- amorphous InGaZnO4 (cooled at 270 K/ps), Ga atom (with a share of the trapped electrons; neighbours O at 1.86, 1.95 and 1.98 Å; nearest metal Ga at 2.45 Å; 1.48 Å from the defect) at an O vacancy (charge 0; the missing O was bonded to 1 In and 2 Ga; nearest metals Ga at 1.4 Å, Ga at 1.5 Å, In at 2.3 Å, In at 3.3 Å and In at 3.7 Å): HSE06 ΔSCF on r²SCAN geometries (remark: not checked against measurements; a learned potential made the glass; includes a lasting rearrangement of the glass) core-electron binding energy shift ΔCEBE of Ga 2p from the Ga mean in the defect-free film 0.06 eV